orthorhombic Au2 Hf2 Pd3 Pt1 (C222) by PBEsol+DMFT → max. long-lived d moment (PM state) 0.018 μ_B, largest instantaneous d-shell moment m_inst 0.747 μ_B, mass enhancement m*/m 1.004
double perovskite Ba2ScNbO6 by DFT (r2SCAN) (remark: without LO-TO splitting) → highest Γ-point phonon frequency 794 cm-1
cubic Cu2 In1 Zr1 (Fm-3m) by DFT-PBEsol (remark: without LO-TO splitting) → highest Γ-point phonon frequency 193 cm-1
tetragonal Cs2 Sn1 Sr1 Te4 (I-42m) by DFT (LDA) → calculated energy band gap 1.32 eV
monoclinic Ge2 S2 Se4 Te1 (C2), -2% uniaxial deformation along [010] by hybrid DFT (HSE06) (remark: doubtful) → calculated minimum vertical band gap 1.118 eV
tetragonal Cs4 Cu1 K1 O2 S1 (P4/mmm) by DFT-PBEsol → arithmetic mean of the Voigt and Reuss shear moduli 8.29 GPa, Young's modulus (Voigt–Reuss–Hill average) 22.22 GPa, stiffness matrix element C11 39.93 GPa, stiffness matrix element C12 10.75 GPa, stiffness matrix element C13 13.71 GPa
trigonal Cd1 S7 Se1 Zn7 (P3m1) by DFT (r2SCAN) → formation energy per atom -0.94 eV per atom
triclinic Cl1 F3 Pt2 Te2 (P1) by r2SCAN+rVV10 (remark: doubtful) → harmonic average of the effective mass of holes over crystal directions 1.843 m₀
rhombohedral Co1 Fe2 Mn1 (R-3m) by optB88-vdW → total magnetic moment per atom 2.35 Bohr magnetons per atom
GaAl3P3As (Pm) by hybrid DFT (HSE06) → calculated minimum vertical band gap 2.180 eV
trigonal As1 Au2 Ca2 P1 (P3m1), [0001]–[11-20] shear strain: +3.6% by PET-MAD-S 1.6 (machine-learned potential) (remark: doubtful) → E_strained − E_unstrained 2.236 meV per atom, τ 0.930 GPa
tetragonal Ir1 Ru1 Sn1 Ti1 (I-4m2) by hybrid DFT (HSE06) → calculated energy band gap 0.00 eV